compound	symmetry	method	result
manganese indium chloride MnIn₆Cl₈	R3̄, #148	r2SCAN+U+rVV10	basal-plane hole effective mass 1.9 m₀; hole effective mass along c 3.8 m₀
Ag₅AsSe₄	P1, #1	r2SCAN+rVV10	effective electron mass at 20° to the [11̄1̄] direction 0.30 m₀; effective electron mass at 7° to the [11̄1] direction 0.44 m₀; effective electron mass at 22° to the [110] direction 0.76 m₀